First-principles data

Calculations on iron palladium in P4/mmm with PBEsol yield an average phonon-limited current spin polarization of 93 %, a largest phonon-limited transport spin polarisation along any direction of 98 %, a magnitude of the mean spin polarization P of the phonon-limited conductivity of 93 % and an electron-phonon resistivity at 300 K along the direction of highest conductivity of 3.10 μΩ cm.

With PBEsol, we obtain for Cu3Ni5Mn2Gd2 in R3m an average phonon-limited current spin polarization of -64 %, a largest phonon-limited transport spin polarisation along any direction of 73 %, a magnitude of the mean spin polarization P of the phonon-limited conductivity of 64 % and an electron-phonon resistivity at 300 K along the direction of highest conductivity of 32.51 μΩ cm.

Calculations on Ni6FeMn in I4/mmm with PBEsol yield an average phonon-limited current spin polarization of 81 %, a largest phonon-limited transport spin polarisation along any direction of 83 %, a magnitude of the mean spin polarization P of the phonon-limited conductivity of 81 % and an electron-phonon resistivity at 300 K along the direction of highest conductivity of 3.61 μΩ cm.

With PBEsol, we obtain for Ti2Co21B6 in Fm-3m an average phonon-limited current spin polarization of 69 %, a largest phonon-limited transport spin polarisation along any direction of 69 %, a magnitude of the mean spin polarization P of the phonon-limited conductivity of 69 % and an electron-phonon resistivity at 300 K along the direction of highest conductivity of 31.75 μΩ cm.

Calculations on Ni2Fe in P4/mmm with PBEsol yield an average phonon-limited current spin polarization of 92 %, a largest phonon-limited transport spin polarisation along any direction of 94 %, a magnitude of the mean spin polarization P of the phonon-limited conductivity of 92 % and an electron-phonon resistivity at 300 K along the direction of highest conductivity of 2.43 μΩ cm.